DFT results

Q: What does GGA-PBEsol give for Sr₂ScNbO₆ [P4/mcc, tetragonal]?
A: The ΔE_f is -3.20 eV/atom.